First-principles data

crystal, space group, method, result
orthorhombic InRhNiLa, Pmma, r2SCAN meta-GGA, net spin moment 0.00 Bohr magnetons per atom
Cs2ZnSnTe4, I-42m, an optimally tuned hybrid (PBE-based), tuned short-range Hartree–Fock exchange fraction 34.0 %; ⟨r²⟩ − ⟨r⟩² of the Wannier function used for tuning 3.38 Å²